Simulation summary

Ni₂In₃ (P-3m1), (0001) facet, 5.4 Å thick layer | GGA-PBE | work function Φ: 4.27 eV
Sn5ZnO6 (Pm), sheet, 2 layers | PBE+D3(BJ) | energy of cleavage: 0.48 J m⁻²